First-principles data

formula; space group; system; method; remark; result
monoclinic Zn2LaGe2; C2/m; -; rVV10; -; theoretical E_gap 0.00 eV
MnPd2PtO6; Cmmm; -; r2SCAN+rVV10; -; "DOS near EF (about ±0.2 eV) 0.366 states/eV per atom; degree of spin polarisation around EF -9.89 %; max. atomic spin moment ms 4.295 μ_B"
Pt3S2Se4; P3m1; -; DFT (LDA); doubtful: it includes the strain energy of another functional's geometry; heat of formation -0.43 eV per atom
Ba2MoZnN; P4/mmm; -; HISS; -; "DOS near EF (about ±0.2 eV) 0.440 states/eV per atom; degree of spin polarisation around EF 4.73 %"
CaMgPO4F; C2/c; -; DFT-r2SCAN; -; theoretical min. direct gap 6.593 eV
orthorhombic Sc4As3Se; Cmmm; constrained to the Sc4As3S lattice; DFT-r2SCAN; -; room-temperature resistivity 14.8 micro-ohm cm
tetragonal Pb4CGe3; P-4m2; ε_biax = -1.5% in the (001) plane; vdW-DF3-opt2; -; "DOS near EF (about ±0.2 eV) 0.247 states/eV per atom; strain-induced change in total energy 2.214 meV per atom; average in-plane stress (tensile positive) -0.850 GPa"
trigonal AlGaSc2N4; P3m1; -; optB88-vdW; -; harmonic mean of the directional hole effective masses 3.614 m₀
rhombohedral LiSiNO; R3m; -; DFT-r2SCAN; -; "ρ_calc 2.857 g/cm³; mean nearest-neighbour distance 1.711 Å; a-axis length 2.917 Å; c 15.39 Å; average nearest-neighbor distance at the 4-coordinate Si site 1.739 Å"
CoAuCu; P3m1; +3% biaxial strain in the (11-20) plane; DFT-HSE06; -; "DOS near EF (about ±0.2 eV) 0.308 states/eV per atom; degree of spin polarisation around EF -26.35 %; max. atomic spin moment ms 2.354 μ_B; strain-induced change in total energy 29.22 meV per atom; average in-plane stress (tensile positive) 4.109 GPa"
orthorhombic MoWSiN; Pmm2; -; TM; doubtful: it includes the strain energy of another functional's geometry; heat of formation -0.17 eV per atom
rhombohedral Nb3Hf2TiC3; R3; -; DFT-HSE06; -; heat of formation -0.66 eV per atom
BaSrAl2Ga2O8; P-3; -; DD-RSH-CAM; -; theoretical min. direct gap 7.498 eV
tetragonal Pt2MoZr3; P4/mmm; -; PET-OMat-S (machine-learned potential); -; "C44 37.30 GPa; isotropic Poisson ratio (VRH) 0.371; isotropic aggregate VP 4.345 km/s; polycrystalline transverse sound velocity 1.970 km/s; θD^el 249.1 K"
tetragonal Zn3La2Ca; P4/mmm; -; PET-MAD-S 1.6 (machine-learned potential); -; compression modulus 40 GPa
monoclinic GaInZr4; C2/m; -; DFT-PBEsol; -; theoretical E_gap 0.00 eV
BeCdO2; I-42d; at 6 GPa; SOGGA; -; mean atomic volume 9.9 Å³/atom
Na2TlSbSe4; I-42m; on the lattice of Na2TlPSe4; DD-RSH-CAM; -; theoretical min. direct gap 2.761 eV
rhombohedral Cd4SSe2Te; R3m; ε_biax = -1% in the (10-10) plane; DFT (LDA); -; mean atomic volume 27.9 Å³/atom
tetragonal PdMg2H4; I4/mmm; -; DFT-HSE06; -; compression modulus 72 GPa
monoclinic NbCaSbO6; Cm; -; DFT-PBEsol; doubtful; harmonic mean of the directional hole effective masses 2.141 m₀
tetragonal CuCdY; I4mm; -; DFT-HSE06; -; compression modulus 65 GPa
CsKLiSb; R3m; -; DFT-HSE06; -; theoretical min. direct gap 0.662 eV
MgCd3S4; P3m1; -1.5% uniaxial strain along [0001]; DFT-r2SCAN; -; "lowest Γ-point phonon frequency excluding acoustic modes (imaginary reported as negative) 35.75 1/cm; direction-averaged optical dielectric constant 4.934; mean long-wavelength refractive index 2.221; refractive index difference ne − no -0.006"
Ba2LuPdO6; Fm-3m; -; DFT-PBEsol; -; mean atomic volume 13.9 Å³/atom
trigonal Sn2Ta2S7Se; P3m1; -; HSE12; -; DOS near EF (about ±0.4 eV) 0.238 states/eV per atom
LuInNb2O8; Cm; -; r2SCAN+D3(BJ)-ATM; -; harmonic mean of the directional hole effective masses 3.304 m₀
Sc3AlN4; Pm-3m; -0.75% uniaxial strain along [001]; DFT-PBEsol; without LO-TO splitting; ω_max(Γ) 572 1/cm
cubic AlPtMoW; F-43m; -; EAM (force field); without LO-TO splitting; ω_max(Γ) 260 1/cm
tetragonal Pt3PdNi4; I4/mmm; -; HSEsol; -; total magnetic moment per atom 0.75 μB/atom
tetragonal CuMo4; I4/m; -; EAM (force field); -; compression modulus 191 GPa
monoclinic PbSnBa2O6; C2/m; +2% strain applied along the [100] axis; DFT-PBEsol; -; lowest Γ-point phonon frequency excluding acoustic modes (imaginary reported as negative) 33.58 1/cm